Calculated properties

HSE06 (relaxed in HSE06) gives missing oxygen atom in an amorphous InGaZnO4 network quenched at 3 K/ps (168-atom cell, configuration 3) (remark: a learned potential made the glass; not checked against measurements) a long-range migration barrier from the lowest-energy site, charge state +2 of 1.39 eV.
DFT (r2SCAN) gives interstitial H in amorphous In-Ga-Zn oxide (In:Ga:Zn = 1:3:6) (154-atom sample no. 4) (remark: a learned potential made the glass; the activation energy is too high, to judge by measurements) a long-range migration barrier from the lowest-energy site, charge state +1 of 1.06 eV.